First-principles data

According to DFT-LDA, Ba₄CuAuSi₆ (space group No. 42) (remark: doubtful: it includes the strain energy of another functional's geometry) has an E_form of -0.55 eV/atom.

At the HSE06+D3 level, AlIn₂Se₃ (space group No. 1) (+3.6% uniaxial strain along [010]) shows a calculated bandgap energy of 1.51 eV.

According to HSE, Ti₂Mn₃Au (space group No. 194) has a calculated bandgap energy of 0.00 eV.

At the r²SCAN level, InAl₄AsSb₄ (space group No. 44) shows a hole effective mass (harmonic mean over directions) of 0.200 m_e.

At the GGA-PBEsol level, Y₂TiFe₃Ge₄ (space group No. 21) (on the lattice of Y2MnFe3Ge4) shows a near-Fermi-level density of states (DOS, window half-width ≈ 0.2 eV) of 0.704 states/eV per atom, a spin polarization near the Fermi level of -23.21 % and a maximum local spin moment of 1.665 Bohr magnetons.

According to r²SCAN, Fe₃Ir₈ (space group No. 12) (+1.12% shear strain between [001] and [010]) has a net magnetization of 0.89 Bohr magnetons per atom.

According to GGA-PBEsol, silicon mononitride (space group No. 58) has an arithmetic mean of the Voigt and Reuss shear moduli of 84.67 GPa, an E_VRH of 215.2 GPa, a Hill-averaged Poisson ratio of 0.271, a v_L (polycrystal) of 9.841 km/s and a transverse acoustic velocity v_T in polycrystalline form of 5.516 km/s.

According to MACE-MPA-0 (machine-learned potential), CuNiS2 (space group P63/mmc) has a single-crystal elastic constant C44 of 16.79 GPa, a Hill-averaged Poisson ratio of 0.331, a v_L (polycrystal) of 4.936 km/s, a transverse acoustic velocity v_T in polycrystalline form of 2.480 km/s and an elastic Debye temperature θ_D of 323.7 K.

At the evGW0@PBEsol level, CaMg2Hg3O6 (space group C2/m) shows a calculated E_g (direct) of 3.781 eV.

At the GGA-PBEsol level, W₄Ru₅Ag (space group No. 12) shows a mean atomic volume of 14.5 Å³ per atom.

According to GGA-PBEsol, GeSi₅C₆ (space group No. 115) (on the lattice of SnSi5C6) has a single-crystal elastic constant C33 of 335.9 GPa, a single-crystal elastic constant C44 of 211.4 GPa, a Hill-averaged Poisson ratio of 0.132, a v_L (polycrystal) of 10.64 km/s, a transverse acoustic velocity v_T in polycrystalline form of 6.927 km/s and an elastic Debye temperature θ_D of 1012 K.

At the r²SCAN level, Ge₄SiC (space group No. 156) (-1% biaxial strain in the (0001) plane) shows a lattice constant a of 3.685 Å, a length of lattice vector c of 9.288 Å, a crystal density of 5.025 g/cm³, a ⟨d_NN⟩ of 2.206 Å, a shortest bond length from Ge to its first coordination sphere of 2.009 Å and a distance from Ge to its farthest first-shell neighbor of 2.414 Å.

According to r²SCAN, silver thioarsenate (space group No. 31) (-1% biaxial strain in the (100) plane) has an average electron effective mass of 0.17 m_e.

At the r²SCAN level, ordered PtIn₀.₇₅Al₀.₂₅ (space group No. 139) shows a near-Fermi-level density of states (DOS, window half-width ≈ 0.2 eV) of 0.332 states/eV per atom.

At the HSE level, Ca₂MnSbO₆ (space group No. 12) (remark: not the ground state) shows a net magnetization of 0.40 Bohr magnetons per atom.

According to r²SCAN, RbCoCrF₆ (space group No. 149) has an E_form of -2.78 eV/atom.